r2SCAN ΔSCF on r2SCAN+rVV10 geometries gives a surface Cu atom (bonded to 9 Cu, and to C of the adsorbate; 0.1 Å above the adsorbate-free surface's top heavy atom; one of 2 alike) beside intact adsorbed CoCp(CO)2 on bare Cu(111) (coverage 1.14 per nm²) (remark: its lab check passed, but had no case like this) a Cu 2p3/2 core-level binding energy relative to E_F (calibrated against one experimental peak) of 933.14 eV, a XPS chemical shift of Cu 2p3/2 from the substrate component of 0.34 eV, a Cu 2p3/2 CLS in the initial-state approximation, relative to the substrate peak of 0.51 eV and a final-state (screening) contribution to the Cu 2p3/2 binding energy shift from the substrate line of -0.17 eV. RPBE ΔSCF on r2SCAN+rVV10 geometries predicts that a Cu atom (in C10H14CuO4; bonded to O and C, and to 3 Mo of the surface) of the adsorbed product of the step Cu(acac)2 → Cu(acac)* + acac* on bare (110)-oriented molybdenum surface (adsorbed at a surface density of 0.89 × 10¹⁴ per cm²) (remark: its lab check passed, but had no case like this; its calibration, in a metal, may not carry over; the product may have lower forms; less sure for a transition metal in a compound) has a Cu 2p3/2 core-level binding energy relative to E_F (calibrated against one experimental peak) of 932.69 eV.